nickel vanadium selenide Ni2VSe4 in C2/m by r²SCAN -> net magnetic moment μ 0.00 Bohr magnetons per atom
francium potassium cerium fluoride Fr2KCeF6 in Fm-3m by r²SCAN+U -> net magnetic moment μ 0.10 Bohr magnetons per atom
magnesium manganese rhodium boride Mg2MnRh5B2 in P4/mbm by r²SCAN -> net magnetic moment μ 0.00 Bohr magnetons per atom
FrFeP in C2/m by r²SCAN+rVV10 -> net magnetic moment μ 0.00 Bohr magnetons per atom
KCr(SeO4)2 in C2/m by r²SCAN -> net magnetic moment μ 0.00 Bohr magnetons per atom
BeFeGe2O6 in C2/c by r²SCAN+U -> net magnetic moment μ 0.00 Bohr magnetons per atom
niobium tungsten oxide Nb9WO25 in P4/n by r²SCAN+U -> net magnetic moment μ 0.03 Bohr magnetons per atom
intermetallic Y6FeBi2 in P-62m by r²SCAN+rVV10 -> net magnetic moment μ 0.05 Bohr magnetons per atom
intermetallic BaCa2Au in Cmcm by r²SCAN -> net magnetic moment μ 0.03 Bohr magnetons per atom
Cs2BaTa6O3Br15 in P-31c by r²SCAN+rVV10 -> net magnetic moment μ 0.04 Bohr magnetons per atom
BaCo2(PO4)2 in P2_1/c by r²SCAN+U -> net magnetic moment μ 0.00 Bohr magnetons per atom
protactinium plutonium fluoride PaPu2F12 in C2/m by r²SCAN+U -> net magnetic moment μ 0.60 Bohr magnetons per atom
intermetallic LaSc2Co9 in R-3m by r²SCAN -> net magnetic moment μ 0.99 Bohr magnetons per atom
mercury manganese iodide HgMnI2 in R-3m by r²SCAN+U+rVV10 -> net magnetic moment μ 0.00 Bohr magnetons per atom
lanthanum manganese gallium oxide LaMn3Ga4O12 in Im-3 by r²SCAN+U -> net magnetic moment μ 0.00 Bohr magnetons per atom
rubidium potassium cerium fluoride RbK2CeF8 in I-4m2 by r²SCAN -> net magnetic moment μ 0.08 Bohr magnetons per atom
Cs4Sc6CCl13 in I41/amd by r²SCAN+rVV10 -> net magnetic moment μ 0.04 Bohr magnetons per atom
intermetallic Ba2Ca7 in P-31m by r²SCAN -> net magnetic moment μ 0.00 Bohr magnetons per atom
copper indium fluoride CuInF6 in R-3 by r²SCAN -> net magnetic moment μ 0.00 Bohr magnetons per atom
intermetallic Ba2Ag in C2/m by r²SCAN -> net magnetic moment μ 0.05 Bohr magnetons per atom
lutetium cobalt oxide Lu2Co2O7 in I4_1/a by r²SCAN+U -> net magnetic moment μ 0.00 Bohr magnetons per atom
FeV(PO4)2F2 in P-1 by r²SCAN+U -> net magnetic moment μ 0.00 Bohr magnetons per atom
rubidium vanadium bromide RbVBr3 in P6_3cm by r²SCAN+U+rVV10 -> net magnetic moment μ 0.00 Bohr magnetons per atom
lithium copper actinium fluoride Li4Cu3AcF12 in Im-3 by r²SCAN+U -> net magnetic moment μ 0.10 Bohr magnetons per atom
Nb15MoO41 in C2 by r²SCAN -> net magnetic moment μ 0.02 Bohr magnetons per atom
RbSr2OsO5 in Immm by r²SCAN -> net magnetic moment μ 0.00 Bohr magnetons per atom
potassium yttrium plutonium selenide K3Y3PuSe8 in R-3m by r²SCAN+rVV10 -> net magnetic moment μ 0.00 Bohr magnetons per atom
C12H16Cl3N8Ru in C2/c by r²SCAN+rVV10 -> net magnetic moment μ 0.00 Bohr magnetons per atom
cobalt gallium chromium oxide CoGaCrO4 in P4_122 by r²SCAN+U -> net magnetic moment μ 0.00 Bohr magnetons per atom
francium plutonium chloride FrPu2Cl6 in C2/m by r²SCAN+rVV10 -> net magnetic moment μ 1.22 Bohr magnetons per atom
intermetallic Ti5VGa3 in P6_3/mcm by r²SCAN -> net magnetic moment μ 0.17 Bohr magnetons per atom
intermetallic TiAg2 in P4/nmm by r²SCAN -> net magnetic moment μ 0.00 Bohr magnetons per atom